Simulation summary

1. Cl segregated to the Σ3 (112)[1-10] coherent twin STGB in body-centred cubic W, taking the place of tungsten atoms, 1.36 solute atoms per square nanometre: PBEsol + Landauer transport (remark: the same calculation in r2SCAN missed its lab check on pure metals' clean boundaries; may not be converged) increase in resistance-area product over the clean boundary 0.206 fΩ m², resistance–area product (RA) 1.17 fΩ m², mean electron reflection probability 51.9 %, Landauer–Büttiker conductance per unit area 0.4435 ×10¹⁵ S/m²